ZnBeCr4S8 [F-43m] by DFT-r2SCAN → density ρ 3.76 g/cc, formation energy ΔEcp relative to the most competing phases 4 meV/atom, cohesive energy of the solid 4.14 eV/atom
rhombohedral Ba2LaRuO6 [No. 148] by DFT-r2SCAN → density ρ 6.46 g/cc, formation energy ΔEcp relative to the most competing phases -35 meV/atom, cohesive energy of the solid 5.79 eV/atom